Simulation summary

SCAN+rVV10 run on GaAl2N3 [P63mc], +1% equibiaxial strain in (0001), other strain components zero finished: energy relative to the unstrained cell = 3.367 meV/atom, mean in-plane stress, positive in tension = 5.075 GPa
vdW-DF2 run on MgScCo2Ni2 [Imm2] (remark: doubtful: it includes the strain energy of another functional's geometry) finished: formation energy = -0.32 eV/atom